crystal, space group, experiment, functional, formation energy [eV per atom]
Au4CuPd7, P-1, -, r2SCAN meta-GGA, -0.08
Li2YPuF8, I-4, -, r2SCAN meta-GGA, -3.93
AgLaSrTe3, Pnma, -, r2SCAN+rVV10, -1.49
FeTe2, C2/m, FeTe2 (Pnnm): formation enthalpy -17.2 kcal/mol (298 K), r2SCAN meta-GGA, -0.04
AuBaScTe3, Pnma, -, r2SCAN+rVV10, -1.32
CaGaPd, P-62m, -, r2SCAN meta-GGA, -0.72
EuCmZrVO6, Cm, -, r2SCAN+U, -3.36
AgNPaSb, P4/nmm, -, r2SCAN meta-GGA, -1.08
Br7Cu2Pb2, C2/m, -, r2SCAN+rVV10, -0.67
AgBr6TeTl, P312, -, r2SCAN+rVV10, -0.50
AlPdTi6, C2/m, -, r2SCAN meta-GGA, -0.23
MgNiPt6, P4/mmm, -, r2SCAN meta-GGA, -0.35
CaLa2S4Y, P2/m, -, r2SCAN meta-GGA, -2.37
O4Rb4Th, C2/m, -, r2SCAN meta-GGA, -2.17
La2PaN4, Pbam, -, r2SCAN meta-GGA, -1.57
K3Nb2O9Pu, P-3m1, -, r2SCAN meta-GGA, -2.76
Ba2CuPd6Sb, C2/m, -, r2SCAN meta-GGA, -0.51
I8NaTl2U, P2/m, -, r2SCAN+U, -0.89
Cs6CmS4, P63mc, -, r2SCAN+rVV10, -1.44
RbNaSnF6, Pbcn, -, r2SCAN meta-GGA, -2.97
C16H20FeN14S2, P-1, -, r2SCAN+rVV10, -0.02
CuPu2RbS4, Cmcm, -, r2SCAN meta-GGA, -1.76
TaNi14Cu, P4/mmm, -, r2SCAN meta-GGA, -0.03
V4O3F9, P1, -, r2SCAN+U, -2.96